Calculated properties

compound & space group & system & method & defect formation energy [eV] \\
\hline
CdSn$_5$Se$_6$ & C2/m & neutral Se-site vacancy (site 1 of 2), 36-atom cell, μ$_i$ = μ$_i$(pure element) & r2SCAN & 1.65 \\